First-principles data

Formula & Space group & System & Method & Result \\
\hline
orthorhombic CeSI & #61 & T = 600 K & r2SCAN+rVV10 & heat-carrier mean free path (median) 4.0 nm; median phonon group velocity (heat-carrying modes) 1.5 km s⁻¹; median lifetime of heat-carrying phonons 3.3 ps \\
CuSbAs2 & I-42d & at 300 K & r2SCAN+rVV10 & frequency ω at which the normalized cumulative κ_L of 100 nm grains reaches 50% 56 cm-1; frequency ω at which the normalized cumulative κ_L of 100 nm grains reaches 90% 105 cm-1 \\